{"compound": "(101) surface of α-cristobalite SiO2 with a single-silanol density of 4.9 nm⁻²", "system": "C atom (in C13H17O4Zr; bonded to H, 2 C and Zr; C-C 1.49 to 1.53 Å, C-Zr 2.30 Å) of the adsorbed product of the step O-Zr(MeCp)2(OMe)* + O3 → O-Zr(MeCp)(OMe)(MeCpO3)* (earlier: Zr(MeCp)2Me(OMe) binds at O-H and loses Me as CH4), coverage = 0.61/nm2", "method": "HSE06 ΔSCF on r²SCAN+rVV10 geometries", "remark": "not checked against measurements; the product may have lower forms", "core-level C 1s binding-energy shift (relative to C bonded to H, 2 C and Zr in gaseous Zr(MeCp)2Me(OMe), a mean over 4 such atoms) [eV]": -0.08}